Calculated properties

sulfur substituted for silicon at the (112)[1-10] symmetrical tilt grain boundary in C11b-structured WSi2, substituting on the most compressed Si site, one solute atom per 0.82 nm²; r2SCAN meta-GGA (remark: not checked against measurements); E_seg relative to a substitutional site in bulk WSi2 (negative if bound) -0.21 eV